Calculated properties

* quartz (silicon(IV) oxide) (space group P3221, trigonal), sulfur on the oxygen site paired with an oxygen-site vacancy (SO–VO), charge -1, spin 1/2, about C1 symmetry, nucleus: S with 2 Si at 2.07 to 2.15 Å, part of the defect, 2.15 Å from the atom with the most spin: HSE06 (remark: a lower, rearranged state exists; the isotropic part lacks core polarization) principal ³³S hyperfine value (smallest in size) -1.32 MHz, principal ³³S hyperfine value (middle in size) -4.20 MHz, principal ³³S hyperfine value (largest in size) -4.73 MHz